r²SCAN+rVV10 run on Pb4Bi2O7 [Fmm2] finished: principal EFG component V_zz at Bi = -41.90 10²¹ V/m², asymmetry parameter of the electric field gradient at the bismuth site = 0.68, ²⁰⁹Bi quadrupole coupling constant = 427.52 MHz